Crystal  Case  Functional  Remark  X-ray absorption cross-section σ at O K-edge peak 1 of 3 [Mb]  O K-edge XAS intensity at the top of peak 2 of 3 (as a cross section) [Mb]  O K-edge XANES peak cross-section (peak 3 of 3) [Mb]
a-InGaZnO4 at a low density of 4.75 g/cm³  O atom (neighbours Ga at 1.84 Å (which has 3 O), In at 2.12 Å (5 O), In at 2.13 Å (6 O); 2.94 Å from the defect) at an O vacancy (charge 0; the missing O was bonded to 2 Ga and 1 Zn; nearest metals Zn at 1.3 Å, Ga at 1.6 Å, Ga at 1.7 Å, Ga at 3.5 Å and In at 3.8 Å), convolved with a 1 eV broadening function, energies calibrated on the observed peak of ZnO  r2SCAN with a full core hole  not checked against measurements; a learned potential made the glass  0.90  0.92  0.73